Calculated properties

3C-SiC in F-43m, Al on Si's site next to C on Si's site, 3C polytype, charge 0, spin 1/2, about Cs symmetry, nucleus: C with 4 Si at 1.88 to 1.89 Å, 2.98 Å from the atom with the most spin, mean of 2 alike by HSE06 → A(¹³C) principal value (smallest in magnitude) 3.11 MHz, principal ¹³C hyperfine coupling constant of intermediate magnitude 3.32 MHz, largest-magnitude principal component of the carbon-13 HFC tensor 20.9 MHz, core contribution to A_iso(¹³C) -6.48 MHz
C in Fd-3m, O on C's site next to S on C's site, charge +1, spin 1/2, about Cs symmetry, nucleus: C with 4 C at 1.53 to 1.55 Å, 2.34 Å from the atom with the most spin by HSE06 → A(¹³C) principal value (smallest in magnitude) 18.0 MHz, principal ¹³C hyperfine coupling constant of intermediate magnitude 18.6 MHz, largest-magnitude principal component of the carbon-13 HFC tensor 25.9 MHz, core contribution to A_iso(¹³C) -1.86 MHz
monoclinic HfO2 in P21/c, C on O's site next to Sr on Hf's site, charge -1, spin 1/2, on the O site with 3 Hf at a mean 2.08 Å, about C1 symmetry, nucleus: C with 1 O at 1.47 Å and 2 Hf at 2.15 to 2.25 Å, part of the defect and with the most spin by HSE06 → A(¹³C) principal value (smallest in magnitude) 9.00 MHz, principal ¹³C hyperfine coupling constant of intermediate magnitude 15.1 MHz, largest-magnitude principal component of the carbon-13 HFC tensor 205 MHz, core contribution to A_iso(¹³C) -72.8 MHz
c-BN, C-C pair (C_B–C_B), charge -1, spin 1/2, about C1 symmetry, nucleus: C with 2 N at 1.43 to 1.44 Å and 1 C at 1.45 Å, part of the defect and with the most spin by HSE06 (remark: this charge is never the stable one) → A(¹³C) principal value (smallest in magnitude) 584 MHz, principal ¹³C hyperfine coupling constant of intermediate magnitude 589 MHz, largest-magnitude principal component of the carbon-13 HFC tensor 747 MHz, core contribution to A_iso(¹³C) -54.7 MHz